| formula | symmetry | system | theory | remark | generalized stacking fault energy (GSFE) at the end of the slip path, relaxed only normal to the fault plane [mJ/m²] |
|---|---|---|---|---|---|
| HfC | Fm-3m | slip by 1/6[-1-12] on (111) | PBEsol on r2SCAN geometries | not checked against measurements | 2921 |